Simulation summary

| formula | theory | remark | result |
|---|---|---|---|
| InAsSb (Sb content 50%)/AlSb heterojunction, (001) orientation, at the in-plane lattice constant of InAs0.6875Sb0.3125 | HSE06 + SOC | a layer has next to no gap | calculated bandgap of InAs0.5Sb0.5 0.040 eV |
| InAlN (In content 18.75%)/AlGaN (Al content 31.25%) heterojunction, (0001) orientation, at the in-plane lattice constant of GaN | HSE06 + SOC | the electron barrier from the first layer into the second missed its lab check | calculated bandgap of In0.1875Al0.8125N 3.908 eV |